chlorinated monoclinic HfO2(-111), with 9.2 Cl per nm², reaction Hf(tfac)4* → Hf vacancy + Hf(tfac)4(g) (tfac = trifluoroacetylacetonate) at a top Hf atom (originally bonded to 4 O and 3 Cl), 1.31 nm² cell by r²SCAN+rVV10 (remark: not checked against measurements; crowded by its periodic images; includes the strain of a crowded layer; may include a rearrangement of the surface) -> energy cost of releasing the etch product from the surface into the gas phase 1.66 eV
α-AlF3(01-12) at its sixfold site, reaction Al(OiPr)3* → Al vacancy + Al(OiPr)3(g) at a top Al atom (originally bonded to 6 F), 1.92 nm² cell by RPBE//r²SCAN+rVV10 (remark: not checked against measurements; a state may be metastable) -> energy cost of releasing the etch product from the surface into the gas phase 0.90 eV
β-ZrF4(100) with one added ZrF4 unit, reaction Zr(NH2)3* + F* → ZrF(NH2)3(g) at the added Zr atom (originally bonded to 6 F), 1.54 nm² cell by rev-vdW-DF2//r²SCAN+rVV10 (remark: not checked against measurements; a state may be metastable) -> energy cost of releasing the etch product from the surface into the gas phase 2.84 eV
CuCl (110) surface, reaction Cu* + Cl* → Cu vacancy + CuCl(g) at a top Cu atom (originally bonded to 3 Cl), 1.60 nm^2 surface supercell by rev-vdW-DF2//r²SCAN+rVV10 (remark: not checked against measurements; the whole slab distorted, so it may not be the real surface) -> energy cost of releasing the etch product from the surface into the gas phase 2.58 eV
clean (111) surface of bixbyite Y2O3, reaction YCl3(PMe3)2* + 3 H* (on O) → Y vacancy holding 3 H + YCl3(PMe3)2(g) at a top Y atom (originally bonded to 5 O), 1.94 nm^2 surface supercell by HSE06-D3(BJ)//r²SCAN+rVV10 (remark: not checked against measurements; a state may be metastable) -> energy cost of releasing the etch product from the surface into the gas phase 6.43 eV
W(110) with a single adatom, reaction W(CO)3* → W(CO)3(g) at the added W atom (originally bonded to 4 W), 1.77 nm^2 surface supercell by RPBE//r²SCAN+rVV10 (remark: not checked against measurements; a state may be metastable) -> energy cost of releasing the etch product from the surface into the gas phase 5.01 eV
HfO2(-111) (monoclinic, fluorinated surface, 18.3 F/nm²), reaction Hf(CO)* + 4 F* → Hf vacancy + HfF4(CO)(g) at a top Hf atom (originally bonded to 6 F; already out on the surface, 6.3 Å from its lattice site), 1.31 nm² supercell with the surface rebuilt by HSE06-D3(BJ)//r²SCAN+rVV10 (remark: not checked against measurements; a state may be metastable; the surface has many rebuilt forms, and lower ones may exist; the surface is metastable, as it has a lower form) -> energy cost of releasing the etch product from the surface into the gas phase 2.64 eV
CoCl2(10-14) with one added CoCl2 unit, reaction Co(hfac)* + Cl* → CoCl(hfac)(g) at the added Co atom (originally bonded to 4 Cl), 1.49 nm² cell by ωB97M-V//r²SCAN+rVV10 (remark: not checked against measurements) -> energy cost of releasing the etch product from the surface into the gas phase 1.77 eV
sixfold-coordinated site on GaF3(01-12), reaction Ga(hfac)3* → Ga vacancy + Ga(hfac)3(g) at a top Ga atom (originally bonded to 6 F), 2.01 nm^2 surface supercell by ωB97M-V//r²SCAN+rVV10 (remark: not checked against measurements; a state may be metastable) -> energy cost of releasing the etch product from the surface into the gas phase 2.57 eV
LaF3(0001), reaction La(OH)3* → La vacancy + La(OH)3(g) at a top La atom (originally bonded to 9 F), 1.33 nm² cell by ωB97M-V//r²SCAN+rVV10 (remark: not checked against measurements) -> energy cost of releasing the etch product from the surface into the gas phase 6.73 eV
MgF2 (110) surface, reaction Mg(OiPr)* + F* → Mg vacancy + MgF(OiPr)(g) at a top Mg atom (originally bonded to 5 F), 1.58 nm^2 surface supercell by ωB97M-V//r²SCAN+rVV10 (remark: not checked against measurements) -> energy cost of releasing the etch product from the surface into the gas phase 6.31 eV
5-coordinated surface site of ScF3 (100), reaction Sc(CH3COO)* + 2 F* → Sc vacancy + ScF2(CH3COO)(g) at a top Sc atom (originally bonded to 5 F), 1.62 nm^2 surface supercell by RPBE//r²SCAN+rVV10 (remark: not checked against measurements; includes a rearrangement of the surface; the vacancy's form may be peculiar to r2SCAN+rVV10) -> energy cost of releasing the etch product from the surface into the gas phase 4.59 eV
LaCl3 (10-10) surface, reaction LaBr* + 2 Cl* → La vacancy + LaCl2Br(g) at a top La atom (originally bonded to 8 Cl), 1.96 nm^2 surface supercell by RPBE//r²SCAN+rVV10 (remark: not checked against measurements) -> energy cost of releasing the etch product from the surface into the gas phase 2.21 eV
fluorinated MgO(111), with 13.1 F per nm², reaction MgCl2* → Mg vacancy + MgCl2(g) at a top Mg atom (originally bonded to 3 O and 3 F), 1.22 nm^2 surface supercell by RPBE//r²SCAN+rVV10 (remark: not checked against measurements; a state may be metastable) -> energy cost of releasing the etch product from the surface into the gas phase 2.77 eV
clean α-Al2O3(0001), reaction Al(SCH3)3* + 3 H* (on O) → Al vacancy holding 3 H + Al(SCH3)3(g) at a top Al atom (originally bonded to 3 O), 1.37 nm^2 surface supercell by RPBE//r²SCAN+rVV10 (remark: not checked against measurements) -> energy cost of releasing the etch product from the surface into the gas phase 4.38 eV
bare bixbyite In2O3(111), reaction InCl3(CO)* + 3 H* (on O) → In vacancy holding 3 H + InCl3(CO)(g) at a top In atom (originally bonded to 5 O), 1.78 nm² cell by RPBE//r²SCAN+rVV10 (remark: not checked against measurements; a state may be metastable; the last uptake includes an O atom's return to its site) -> energy cost of releasing the etch product from the surface into the gas phase 0.90 eV
HfF4 (-111) surface, reaction Hf(CH3)3* + F* → Hf vacancy + HfF(CH3)3(g) at a top Hf atom (originally bonded to 6 F), 1.78 nm^2 surface supercell by r²SCAN+rVV10 (remark: not checked against measurements) -> energy cost of releasing the etch product from the surface into the gas phase 2.20 eV
amorphous-state HfOF2, reaction Hf(py)2* + 4 F* → Hf vacancy + HfF4(py)2(g) (py = pyridine) at a top Hf atom (originally bonded to 6 F), 1.39 nm^2 surface supercell by HSE06-D3(BJ)//r²SCAN+rVV10 (remark: not checked against measurements; a state may be metastable; one site of one small amorphous model) -> energy cost of releasing the etch product from the surface into the gas phase 3.45 eV
β-PbF2 (111) surface, reaction PbH* + F* → Pb vacancy + PbHF(g) at a top Pb atom (originally bonded to 7 F), 1.35 nm^2 surface supercell by HSE06-D3(BJ)//r²SCAN+rVV10 (remark: not checked against measurements; may include a rearrangement of the surface; the vacancy's form may be peculiar to r2SCAN+rVV10) -> energy cost of releasing the etch product from the surface into the gas phase 2.45 eV